DFT results

With vdW-DF, we obtain for a Sn atom occupying a W lattice site (Sn_W) in WBaO4 [#15] (1 out of 4) (remark: doubtful: it includes the strain energy of another functional's geometry) a ΔE_sub of 9.4 eV.
With SOGGA11, we obtain for O substituting for N in YZr4N4 [I4/m] (1 in 16) a density of states N(E) averaged over approximately E_F ± 0.4 eV of 0.361 states/eV per atom.
With r²SCAN, we obtain for a Cd atom occupying a Pd lattice site (Cd_Pd) in PdSrAs [#194] (1 out of 8) a lattice constant a of 4.327 Å, a lattice parameter c of 8.904 Å, a ⟨d⟩ from the doped site to its 3 NNs of 2.572 Å and a per-atom volume change ΔV/V_0 of 1.371 %.
Calculations on Al5AsTe4 [Immm] with PET-OMAD-S (machine-learned potential) yield a ΔH_f of -0.2 eV per atom.
Calculations on ScSe2 [P-1] with r²SCAN yield an electron band mass of 0.51 m₀.
Calculations on Fe substituting for Co (next to 9 Co and 3 Cu) in Co3Ni3Cu [R3m] (8.33% Fe) with GGA-PBEsol yield a lattice constant a of 2.454 Å, a lattice parameter c of 42.38 Å, a ⟨d⟩ from the doped site to its 12 NNs of 2.467 Å and a per-atom volume change ΔV/V_0 of 0.041 %.
Calculations on a Cd atom occupying a Ga lattice site (Cd_Ga) in GaZnScO4 [#74] (1 out of 4) with GGA-PBEsol yield a ΔE_sub of 3.8 eV.
Calculations on PdPtSi [#6] with LDA yield a density of states N(E) averaged over approximately E_F ± 0.4 eV of 0.221 states/eV per atom.
Calculations on KCl2 [#12] with PET-OMat-S (machine-learned potential) yield a cell volume per atom of 34 Å^3/atom.
Calculations on a Se atom occupying an O lattice site (Se_O) in AgSO4 [#82] (1 out of 16) with GGA-PBEsol yield a ΔE_sub of 1.4 eV.
Calculations on AlAg14Mg [#38] with r²SCAN (remark: doubtful) yield a density of states N(E) averaged over approximately E_F ± 0.4 eV of 0.294 states/eV per atom.
Calculations on In substituting for Sn in Ti4C2GeSn [P-6m2] (1 in 4) with LDA (remark: doubtful: it includes the strain energy of another functional's geometry) yield a ΔE_sub of 0.0 eV.
Calculations on Mg2C3(100) surface [#12] (4.7 Å thick) with r2SCAN+D3(BJ) yield an electron affinity of 2.6 eV.
With PET-OMat-S (machine-learned potential), we obtain for a neutral Ru vacancy (site 2 of 3) in V2Mn3Ru3 [R3m] (32-atom cell, from the pure elements) a defect formation energy of 2.1 eV.
With r²SCAN, we obtain for a neutral In vacancy (V_In) in InPdSr [#157] (periodic cell with 27 atoms) a density of states N(E) averaged over approximately E_F ± 0.4 eV of 0.508 states/eV per atom.
With rVV10, we obtain for MgMoF6 [C2/m] a maximum atom-resolved spin moment of 1.693 Bohr magnetons.